Relaxed structures from a DFT study of these cases:
- an O vacancy with added S near the interface of orthorhombic Hf0.5Zr0.5O2(100) on amorphous SiO2
- an O vacancy near the interface of orthorhombic Hf0.5Zr0.5O2(100) on amorphous SiO2

They can include metastable forms and reference structures, such as a clean host or a free molecule. Learned potentials proposed many of the starting structures, and made any amorphous part.

A periodic cell (Hf25O173SSi37Zr25), relaxed in r2SCAN:
261
Lattice="11.3069 0 0 0.0483 11.343 0 0 0 25.8547" pbc="T T T"
O 9.68 8.006 0.021
O 11.187 10.281 0.027
O 6.736 1.066 0.138
O 2.874 6.022 0.174
O 4.941 7.655 0.222
O 9.308 1.874 0.258
O 0.332 6.784 0.335
O 7.258 8.842 0.252
O 4.88 4.117 0.396
O 2.444 10.932 0.38
Zr 9.115 4.121 0.928
Hf 1.089 4.976 0.942
Zr 2.427 1.846 0.955
Hf 3.557 9.319 1.081
Zr 11.301 8.619 1.189
Hf 5.917 2.775 1.346
Zr 4.651 5.843 1.29
Zr 6.841 10.7 1.265
Hf 10.467 0.616 1.428
Hf 8.233 7.404 1.403
O 8.805 10.736 1.73
O 4.262 1.588 1.77
O 10.919 3.676 1.81
O 6.601 6.194 1.851
O 1.864 8.442 1.888
O 7.699 3.315 2.413
O 2.033 3.415 2.436
O 5.334 10.081 2.404
O 0.945 1.088 2.46
O 8.905 5.605 2.57
O 9.927 7.923 2.562
O 6.495 1.021 2.73
O 3.228 5.582 2.67
O 4.168 7.914 2.653
O 11.045 10.239 2.678
O 0.714 6.104 2.934
O 5.301 4.013 2.999
O 7.496 8.667 2.965
O 3.021 10.712 3.014
O 9.793 1.615 3.103
Zr 4.612 0.505 3.615
Zr 0.272 2.851 3.61
Zr 7.07 5.107 3.64
Zr 2.433 7.32 3.619
Zr 9.282 9.693 3.72
Hf 7.958 1.808 4.01
Hf 3.439 4.071 4.016
Hf 10.315 6.294 4.006
Hf 5.658 8.583 3.955
Hf 1.266 10.882 3.976
O 3.493 1.975 4.442
O 10.333 4.228 4.503
O 5.83 6.52 4.459
O 1.249 8.79 4.489
O 8.093 11.093 4.511
O 0.514 1.28 5.036
O 5.071 10.329 5.024
O 7.305 3.547 5.055
O 2.762 5.804 5.126
O 9.58 8.086 5.055
O 1.686 3.548 5.224
O 8.479 5.82 5.206
O 3.951 8.071 5.25
O 6.187 1.286 5.318
O 10.72 10.381 5.258
O 4.695 4.238 5.709
O 0.19 6.507 5.71
O 6.97 8.799 5.665
O 2.477 11.071 5.707
O 9.171 1.999 5.755
Zr 2.316 1.795 6.285
Zr 9.121 4.07 6.29
Zr 4.586 6.337 6.277
Zr 0.091 8.624 6.261
Zr 6.861 10.879 6.28
Hf 10.382 0.625 6.611
Hf 8.131 7.413 6.579
Hf 3.655 9.667 6.604
Hf 5.873 2.867 6.652
Hf 1.375 5.123 6.655
O 6.444 6.214 7.098
O 1.944 8.519 7.109
O 4.158 1.717 7.155
O 10.959 3.955 7.156
O 8.697 10.816 7.16
O 0.838 1.123 7.619
O 9.906 7.94 7.639
O 5.414 10.216 7.643
O 7.642 3.412 7.724
O 3.162 5.639 7.696
O 8.79 5.672 7.828
O 11.075 10.203 7.802
O 2.004 3.383 7.923
O 4.293 7.962 7.852
O 6.546 1.137 7.971
O 0.76 6.247 8.341
O 7.527 8.549 8.313
O 9.77 1.723 8.434
O 5.26 3.939 8.411
O 3.066 10.799 8.354
Zr 4.752 0.625 8.946
Zr 6.96 5.198 8.91
Zr 2.517 7.429 8.876
Zr 9.252 9.715 8.851
Zr 0.191 2.868 8.959
Hf 10.212 6.39 9.172
Hf 1.23 10.844 9.168
Hf 3.44 4.046 9.325
Hf 5.716 8.683 9.273
Hf 7.927 1.921 9.353
O 1.237 8.779 9.647
O 5.711 6.588 9.675
O 10.295 4.318 9.81
O 3.537 1.977 9.905
O 8.296 11.255 9.983
O 0.633 1.228 10.161
O 9.588 8.133 10.227
O 5.151 10.436 10.232
O 2.742 5.826 10.257
O 10.722 10.36 10.308
O 7.3 3.686 10.432
O 8.418 5.945 10.399
O 3.899 8.186 10.533
O 6.172 1.434 10.632
O 1.623 3.56 10.614
O 6.992 8.915 10.945
O 11.311 6.506 10.991
O 4.647 4.27 11.058
O 2.358 10.88 11.105
O 9.147 2.175 11.163
Zr 4.479 6.392 11.445
Zr 0.108 8.613 11.417
Zr 2.24 1.613 11.495
Zr 9.066 4.25 11.515
Hf 9.839 0.321 11.612
Zr 6.677 10.935 11.679
Hf 8.228 7.521 11.826
Hf 1.283 5.285 11.857
Hf 5.926 3.048 12.145
O 6.395 6.337 12.171
O 1.818 8.219 12.27
Hf 3.35 9.484 12.274
O 10.918 3.997 12.515
O 8.391 10.999 12.609
O 3.029 5.884 12.844
O 10.848 10.138 12.812
O 3.585 1.195 12.925
O 9.897 8.003 12.912
O 8.779 5.764 12.986
O 5.107 10.44 13.089
S 0.356 1.083 13.188
O 6.149 1.273 13.174
O 4.651 7.765 13.178
O 1.984 3.46 13.262
O 7.487 3.775 13.278
O 7.307 8.268 13.525
Si 0.377 3.076 13.593
O 4.643 3.549 13.644
Si 6.123 7.221 13.583
Si 4.811 0.569 13.792
O 0.821 5.89 13.789
Si 10.281 9.162 13.995
O 2.653 9.943 14.106
Si 7.841 5.137 14.176
Si 2.294 6.21 14.334
Si 3.245 3.637 14.401
O 6.514 6.014 14.637
O 0.289 8.758 14.817
O 11.267 3.127 15.119
O 9.17 9.566 15.096
O 2.959 5.01 15.203
O 2.541 7.547 15.182
Si 1.854 9.021 15.151
O 4.733 0.723 15.417
O 2.878 2.457 15.46
O 8.755 5.029 15.504
O 0.393 0.483 16.048
Si 11.152 1.982 16.275
Si 4.087 1.895 16.374
O 9.571 7.404 16.499
O 9.563 1.82 16.553
O 5.055 3.202 16.56
Si 9.221 8.99 16.626
O 1.77 9.672 16.65
Si 9.429 5.816 16.765
Si 0.547 10.616 17.141
O 10.814 5.078 17.173
O 10.438 9.809 17.346
O 7.485 3.151 17.353
O 7.793 9.175 17.425
O 0.59 2.695 17.517
Si 6.019 3.631 17.786
O 3.638 1.458 17.875
Si 8.717 2.265 17.853
O 8.581 5.628 18.107
Si 11.078 3.882 18.249
O 6.05 5.204 18.203
O 0.828 0.018 18.538
O 8.15 0.954 18.596
O 9.704 3.168 18.783
Si 7.077 8.964 18.895
Si 7.309 5.864 19.031
O 5.55 2.762 19.066
O 5.46 9.109 19.177
Si 4.22 1.887 19.349
O 7.303 7.436 19.331
O 0.659 4.384 19.462
O 1.326 6.957 19.739
Si 8.455 0.125 19.945
O 7.79 10.024 19.887
Si 0.313 10.981 20
O 4.656 0.557 20.129
O 0.526 9.399 20.105
O 10.07 11.298 20.137
O 3.28 2.712 20.402
O 7.476 5.11 20.443
Si 1.19 5.507 20.446
O 3.086 8.835 20.439
Si 1.564 8.303 20.613
Si 4.699 8.854 20.611
O 2.653 5.156 20.998
O 1.011 0.466 21.149
O 7.942 0.991 21.185
O 5.097 4.381 21.215
O 5.17 7.486 21.347
Si 3.583 3.939 21.454
Si 4.692 0.203 21.714
Si 6.592 4.661 21.715
O 0.183 5.606 21.709
O 5.121 9.986 21.697
O 1.109 8.01 22.148
O 7.244 3.318 22.306
O 3.275 0.424 22.398
Si 7.238 1.716 22.409
O 5.738 1.131 22.522
Si 1.705 0.673 22.574
O 6.494 5.82 22.843
Si 0.462 6.697 22.871
Si 5.45 7.061 22.89
O 3.408 3.684 23.051
O 1.413 2.155 23.157
O 4.079 6.705 23.655
O 10.401 6.842 23.706
O 6.156 8.26 23.742
O 1.23 10.939 23.676
O 8.091 1.397 23.755
O 1.608 6.239 23.894
Si 2.528 2.863 24.14
Si 2.83 6.969 24.686
O 3.322 1.739 24.97
O 2.654 8.497 25.18
Si 7.931 1.901 25.259
Si 10.188 6.463 25.281
Si 5.873 8.691 25.255
Si 1.141 11.113 25.263
O 1.884 3.596 25.489
O 10.687 4.809 25.508
O 7.443 3.406 25.622
O 5.203 10.116 25.643
O 0.596 1.239 25.785
O 8.64 5.909 25.811

A periodic cell (Hf25O173SSi37Zr25, charge +1, net moment 1 μB), relaxed in r2SCAN:
261
Lattice="11.3069 0 0 0.0483 11.343 0 0 0 25.8547" pbc="T T T"
O 9.675 8.004 0.016
O 11.187 10.281 0.024
O 6.731 1.066 0.147
O 2.866 6.02 0.185
O 4.938 7.653 0.217
O 7.254 8.835 0.247
O 9.305 1.88 0.278
O 0.322 6.777 0.338
O 4.869 4.108 0.404
O 2.444 10.928 0.377
Zr 2.43 1.844 0.942
Zr 9.113 4.118 0.929
Hf 1.083 4.968 0.93
Hf 3.554 9.307 1.06
Zr 11.298 8.617 1.179
Hf 5.915 2.771 1.349
Zr 4.649 5.841 1.282
Zr 6.839 10.693 1.257
Hf 10.469 0.611 1.424
Hf 8.231 7.402 1.397
O 8.805 10.73 1.731
O 4.26 1.582 1.77
O 10.917 3.677 1.817
O 6.598 6.19 1.854
O 1.861 8.442 1.887
O 7.699 3.313 2.421
O 2.034 3.413 2.436
O 5.333 10.081 2.4
O 0.946 1.086 2.459
O 8.904 5.603 2.574
O 4.169 7.914 2.646
O 9.925 7.92 2.558
O 6.498 1.016 2.733
O 3.24 5.582 2.677
O 11.046 10.234 2.679
O 0.718 6.103 2.939
O 5.303 4.002 3.01
O 7.495 8.666 2.965
O 3.021 10.71 3.022
O 9.796 1.609 3.108
Zr 4.61 0.502 3.606
Zr 0.274 2.845 3.603
Zr 7.068 5.103 3.634
Zr 2.431 7.318 3.605
Zr 9.281 9.69 3.709
Hf 5.655 8.582 3.943
Hf 7.959 1.805 4.004
Hf 3.437 4.066 4.01
Hf 10.316 6.292 3.998
Hf 1.265 10.879 3.97
O 3.491 1.97 4.448
O 10.336 4.225 4.509
O 5.829 6.52 4.462
O 1.249 8.786 4.494
O 8.098 11.091 4.517
O 0.515 1.276 5.038
O 5.073 10.326 5.023
O 7.308 3.545 5.059
O 2.759 5.802 5.129
O 9.582 8.082 5.051
O 1.685 3.544 5.229
O 8.477 5.818 5.207
O 3.948 8.071 5.245
O 6.187 1.284 5.318
O 10.719 10.377 5.265
O 4.695 4.238 5.71
O 0.185 6.503 5.718
O 6.972 8.798 5.666
O 2.474 11.066 5.713
O 9.172 1.998 5.764
Zr 2.316 1.788 6.277
Zr 9.126 4.069 6.278
Zr 4.589 6.335 6.259
Zr 0.093 8.618 6.252
Zr 6.868 10.874 6.265
Hf 10.381 0.62 6.604
Hf 5.875 2.868 6.636
Hf 1.375 5.12 6.646
Hf 8.135 7.411 6.566
Hf 3.656 9.663 6.591
O 6.446 6.217 7.098
O 1.944 8.519 7.116
O 4.161 1.718 7.157
O 10.959 3.956 7.169
O 8.697 10.812 7.169
O 0.834 1.119 7.621
O 9.905 7.939 7.638
O 5.415 10.213 7.644
O 7.641 3.417 7.724
O 3.166 5.635 7.697
O 8.798 5.67 7.832
O 4.295 7.96 7.848
O 11.07 10.199 7.82
O 2.007 3.378 7.93
O 6.553 1.134 7.963
O 0.766 6.247 8.348
O 7.529 8.544 8.318
O 9.772 1.732 8.448
O 5.267 3.943 8.409
O 3.066 10.8 8.353
Zr 9.252 9.701 8.845
Zr 4.762 0.613 8.919
Zr 6.957 5.213 8.896
Zr 2.524 7.419 8.863
Zr 0.191 2.867 8.95
Hf 10.217 6.391 9.163
Hf 1.232 10.841 9.158
Hf 7.915 1.947 9.326
Hf 3.449 4.057 9.304
Hf 5.712 8.683 9.261
O 5.701 6.591 9.677
O 1.242 8.768 9.651
O 10.326 4.335 9.843
O 3.563 1.974 9.898
O 8.315 11.272 9.981
O 0.645 1.224 10.161
O 9.609 8.125 10.225
O 5.146 10.435 10.239
O 2.736 5.817 10.258
O 7.301 3.705 10.427
O 8.418 5.962 10.398
O 10.732 10.341 10.356
O 3.895 8.182 10.541
O 6.18 1.443 10.624
O 1.642 3.537 10.625
O 7.005 8.934 10.927
O 11.327 6.521 11.018
O 4.652 4.271 11.055
O 2.371 10.867 11.092
O 9.128 2.202 11.153
Zr 2.299 1.595 11.448
Zr 4.477 6.386 11.446
Zr 0.154 8.602 11.407
Hf 9.782 0.356 11.544
Zr 9.05 4.28 11.512
Zr 6.67 10.95 11.671
Hf 1.27 5.234 11.84
Hf 8.226 7.558 11.809
Hf 5.933 3.059 12.133
O 6.407 6.363 12.162
O 1.826 8.25 12.303
Hf 3.388 9.49 12.272
O 10.894 3.897 12.533
O 8.394 11.006 12.6
O 2.999 5.852 12.829
O 3.587 1.157 12.922
O 9.894 8.216 12.878
O 10.862 10.324 12.948
O 8.826 5.831 12.995
S 0.396 0.978 13.135
O 5.136 10.436 13.098
O 6.154 1.285 13.165
O 7.501 3.832 13.244
O 4.645 7.758 13.176
O 1.936 3.369 13.291
O 7.309 8.297 13.512
Si 0.337 3.024 13.648
O 4.613 3.519 13.624
Si 6.131 7.242 13.575
Si 4.828 0.567 13.799
O 0.792 5.828 13.777
Si 10.28 9.246 14.08
O 2.685 9.928 14.114
Si 7.865 5.179 14.167
Si 2.267 6.162 14.321
Si 3.229 3.582 14.412
O 6.533 6.042 14.63
O 0.305 8.771 14.814
O 11.166 3.003 15.141
Si 1.885 8.995 15.147
O 2.923 4.96 15.19
O 2.523 7.503 15.156
O 9.166 9.594 15.176
O 4.76 0.719 15.419
O 2.869 2.404 15.47
O 8.763 5.025 15.495
O 0.37 0.409 16.049
Si 11.093 1.885 16.334
Si 4.095 1.874 16.386
O 5.029 3.209 16.549
O 9.586 7.382 16.49
O 9.516 1.692 16.623
O 1.813 9.628 16.649
Si 9.236 8.96 16.692
Si 9.431 5.796 16.772
O 10.802 5.028 17.166
Si 0.588 10.552 17.164
O 7.468 3.152 17.314
O 10.489 9.737 17.39
O 0.543 2.633 17.541
O 7.817 9.147 17.485
Si 6.007 3.644 17.768
O 3.658 1.428 17.882
Si 8.652 2.236 17.879
O 8.58 5.632 18.112
O 6.052 5.215 18.184
Si 11.041 3.841 18.262
O 0.954 11.302 18.545
O 8.012 0.976 18.649
O 9.656 3.145 18.784
Si 7.074 8.943 18.949
Si 7.305 5.85 19.042
O 5.544 2.782 19.051
O 5.455 9.09 19.195
Si 4.237 1.881 19.352
O 7.302 7.415 19.382
O 0.621 4.352 19.468
O 1.261 6.94 19.733
O 7.78 10.01 19.936
Si 8.43 0.121 19.956
Si 0.302 10.972 19.989
O 10.061 11.329 19.981
O 4.708 0.565 20.137
O 0.476 9.39 20.152
O 3.274 2.697 20.387
O 7.467 5.062 20.434
Si 1.159 5.485 20.441
O 3.049 8.802 20.398
Si 1.528 8.281 20.61
Si 4.658 8.828 20.61
O 2.636 5.146 20.963
O 0.945 0.471 21.16
O 8.005 0.956 21.245
O 5.079 4.375 21.207
O 5.132 7.463 21.349
Si 3.565 3.933 21.436
Si 4.684 0.19 21.717
Si 6.576 4.633 21.711
O 0.174 5.571 21.721
O 5.048 9.96 21.706
O 1.115 7.974 22.153
O 7.21 3.285 22.308
O 3.254 0.466 22.354
Si 7.243 1.686 22.431
O 5.757 1.066 22.547
Si 1.682 0.68 22.564
O 6.486 5.802 22.831
Si 0.457 6.668 22.875
Si 5.438 7.039 22.886
O 3.382 3.682 23.033
O 1.384 2.155 23.161
O 4.075 6.682 23.666
O 10.395 6.829 23.705
O 6.149 8.242 23.733
O 1.241 10.934 23.672
O 8.102 1.395 23.778
O 1.599 6.213 23.907
Si 2.511 2.861 24.127
Si 2.822 6.954 24.685
O 3.31 1.737 24.957
O 2.645 8.485 25.177
Si 5.872 8.683 25.243
Si 7.93 1.902 25.274
Si 10.18 6.458 25.278
Si 1.143 11.11 25.257
O 1.878 3.593 25.485
O 10.678 4.801 25.508
O 7.436 3.405 25.634
O 5.202 10.109 25.633
O 0.595 1.235 25.785
O 8.635 5.906 25.814

A periodic cell (Hf25O173SSi37Zr25, charge +1, net moment 1 μB), relaxed in r2SCAN:
261
Lattice="11.3069 0 0 0.0483 11.343 0 0 0 25.8547" pbc="T T T"
O 9.673 8.001 0.009
O 11.177 10.282 0.027
O 6.727 1.07 0.138
O 2.864 6.021 0.161
O 4.933 7.662 0.221
O 9.3 1.876 0.268
O 0.325 6.78 0.324
O 7.251 8.842 0.256
O 4.872 4.116 0.393
O 2.436 10.929 0.376
Zr 2.422 1.843 0.947
Zr 9.11 4.118 0.924
Hf 1.084 4.973 0.928
Hf 3.548 9.31 1.059
Zr 11.291 8.614 1.178
Hf 5.911 2.775 1.339
Zr 4.64 5.845 1.275
Zr 6.83 10.702 1.257
Hf 10.461 0.612 1.422
Hf 8.226 7.401 1.395
O 8.796 10.733 1.733
O 4.255 1.59 1.773
O 10.914 3.682 1.813
O 6.59 6.195 1.849
O 1.855 8.444 1.883
O 7.69 3.318 2.413
O 2.027 3.412 2.439
O 5.327 10.084 2.402
O 0.935 1.088 2.458
O 8.895 5.606 2.575
O 9.916 7.923 2.555
O 6.49 1.022 2.728
O 3.218 5.583 2.658
O 4.16 7.917 2.653
O 11.038 10.235 2.678
O 0.705 6.113 2.936
O 5.292 4.014 3.001
O 7.488 8.66 2.972
O 3.013 10.719 3.02
O 9.786 1.616 3.102
Zr 4.604 0.507 3.605
Zr 0.264 2.851 3.601
Zr 7.058 5.109 3.631
Zr 2.421 7.322 3.605
Zr 9.268 9.694 3.707
Hf 5.648 8.585 3.948
Hf 7.952 1.809 3.998
Hf 3.43 4.073 4.004
Hf 10.306 6.297 4
Hf 1.258 10.882 3.967
O 3.486 1.978 4.449
O 10.327 4.232 4.507
O 5.823 6.523 4.464
O 1.245 8.791 4.495
O 8.086 11.096 4.515
O 0.506 1.279 5.032
O 5.063 10.331 5.024
O 7.299 3.548 5.052
O 2.754 5.805 5.117
O 9.572 8.087 5.053
O 1.675 3.552 5.226
O 8.467 5.824 5.218
O 6.172 1.289 5.314
O 3.944 8.075 5.258
O 10.709 10.38 5.258
O 4.689 4.243 5.711
O 0.179 6.512 5.718
O 6.962 8.803 5.673
O 2.469 11.073 5.714
O 9.163 2.005 5.756
Zr 2.31 1.796 6.27
Zr 9.115 4.075 6.278
Zr 4.578 6.336 6.265
Zr 0.079 8.626 6.251
Zr 6.849 10.882 6.272
Hf 10.369 0.622 6.591
Hf 5.875 2.869 6.633
Hf 1.37 5.128 6.644
Hf 8.122 7.42 6.574
Hf 3.651 9.671 6.597
O 6.433 6.228 7.117
O 1.933 8.526 7.118
O 4.142 1.747 7.175
O 10.946 3.968 7.168
O 8.684 10.82 7.161
O 0.82 1.126 7.611
O 9.891 7.952 7.643
O 5.401 10.221 7.645
O 7.636 3.428 7.722
O 3.154 5.641 7.68
O 8.792 5.679 7.849
O 11.061 10.208 7.81
O 1.993 3.382 7.92
O 4.28 7.97 7.872
O 6.53 1.149 7.96
O 7.511 8.55 8.334
O 9.757 1.74 8.43
O 5.277 3.943 8.416
O 0.757 6.261 8.354
O 3.053 10.806 8.363
Zr 4.732 0.628 8.943
Zr 0.174 2.856 8.929
Zr 6.959 5.222 8.908
Zr 2.501 7.441 8.856
Zr 9.229 9.731 8.854
Hf 10.202 6.427 9.17
Hf 1.213 10.857 9.154
Hf 7.907 1.936 9.327
Hf 3.473 3.991 9.286
Hf 5.702 8.686 9.282
O 5.688 6.59 9.713
O 1.238 8.794 9.663
O 3.526 1.957 9.941
O 10.39 4.366 9.877
O 8.27 11.273 9.967
O 0.619 1.229 10.155
O 2.749 5.79 10.214
O 9.584 8.149 10.237
O 5.135 10.438 10.237
O 10.701 10.385 10.323
O 7.303 3.712 10.425
O 8.431 5.958 10.417
O 6.174 1.451 10.62
O 1.635 3.515 10.586
O 3.871 8.166 10.592
O 0.034 6.566 11.015
O 6.973 8.916 10.963
O 9.14 2.22 11.139
O 4.628 4.273 11.067
O 2.32 10.875 11.143
Zr 0.104 8.681 11.42
Zr 9.077 4.275 11.523
Zr 4.467 6.369 11.467
Hf 9.825 0.378 11.601
Zr 2.177 1.575 11.563
Hf 1.291 5.207 11.602
Zr 6.667 10.943 11.673
Hf 8.212 7.549 11.845
Hf 5.964 3.044 12.102
O 6.389 6.318 12.183
Hf 3.325 9.49 12.301
O 1.754 8.299 12.352
O 10.957 4.108 12.568
O 8.392 10.988 12.588
O 2.756 5.966 12.809
O 9.879 8.154 12.896
O 10.906 10.283 12.881
O 3.53 1.165 12.982
O 8.809 5.804 13.009
O 6.118 1.266 13.146
O 5.099 10.422 13.092
S 0.252 1.154 13.204
O 7.535 3.78 13.252
O 4.605 7.644 13.253
O 1.955 3.518 13.368
O 7.273 8.247 13.55
O 4.671 3.522 13.585
Si 6.115 7.17 13.615
Si 4.798 0.551 13.802
Si 0.447 4.002 13.973
Si 10.276 9.271 14.023
Si 7.873 5.128 14.182
O 2.69 9.924 14.17
O 0.768 5.574 14.31
Si 3.319 3.606 14.401
Si 2.326 6.163 14.412
O 6.536 5.968 14.658
O 0.27 8.785 14.825
O 11.158 3.063 15.068
O 9.151 9.614 15.122
O 3.192 5.035 15.163
O 2.452 7.518 15.214
Si 1.834 9.028 15.187
O 4.748 0.712 15.425
O 2.917 2.475 15.488
O 8.808 5.015 15.497
O 0.398 0.444 16.026
Si 11.136 1.934 16.248
Si 4.119 1.88 16.398
O 9.553 7.407 16.486
O 9.562 1.754 16.562
O 5.101 3.177 16.564
Si 9.2 8.995 16.642
O 1.75 9.65 16.693
Si 9.441 5.82 16.779
O 10.835 5.08 17.161
Si 0.528 10.608 17.163
O 0.61 2.698 17.438
O 7.521 3.139 17.37
O 7.775 9.171 17.433
O 10.422 9.799 17.364
Si 6.052 3.613 17.801
O 3.658 1.447 17.891
Si 8.739 2.233 17.866
O 8.603 5.616 18.12
Si 11.11 3.864 18.222
O 6.075 5.188 18.206
O 0.781 0.056 18.538
O 8.168 0.933 18.618
O 9.751 3.14 18.766
Si 7.068 8.951 18.909
Si 7.325 5.851 19.045
O 5.574 2.746 19.076
O 5.454 9.091 19.185
O 7.312 7.423 19.333
Si 4.242 1.876 19.368
O 0.704 4.358 19.428
O 1.322 6.939 19.721
O 7.78 10.006 19.903
Si 8.453 0.101 19.971
Si 0.308 10.976 20.008
O 4.674 0.546 20.147
O 0.554 9.397 20.059
O 10.063 11.258 20.184
O 3.295 2.706 20.407
Si 1.198 5.488 20.43
O 3.087 8.803 20.447
O 7.492 5.097 20.456
Si 1.56 8.285 20.595
Si 4.697 8.833 20.621
O 2.66 5.152 20.996
O 1.018 0.459 21.147
O 7.932 0.979 21.196
O 5.105 4.383 21.215
O 5.184 7.467 21.349
Si 3.593 3.939 21.456
Si 4.696 0.185 21.731
Si 6.599 4.651 21.725
O 0.182 5.581 21.686
O 5.112 9.966 21.709
O 1.072 8 22.122
O 7.237 3.303 22.318
O 3.276 0.416 22.406
Si 7.235 1.702 22.422
O 5.74 1.106 22.55
Si 1.707 0.667 22.574
Si 0.446 6.68 22.848
O 6.499 5.806 22.857
Si 5.456 7.048 22.893
O 3.414 3.684 23.053
O 1.417 2.151 23.157
O 4.079 6.702 23.654
O 10.388 6.817 23.691
O 6.162 8.249 23.744
O 1.222 10.934 23.674
O 8.099 1.387 23.763
O 1.6 6.239 23.873
Si 2.531 2.861 24.135
Si 2.82 6.965 24.668
O 3.322 1.739 24.973
O 2.644 8.493 25.171
Si 5.871 8.69 25.25
Si 7.928 1.901 25.26
Si 10.18 6.456 25.269
Si 1.133 11.111 25.258
O 1.879 3.592 25.486
O 10.679 4.802 25.504
O 7.437 3.405 25.621
O 5.199 10.116 25.636
O 0.589 1.237 25.784
O 8.634 5.905 25.812
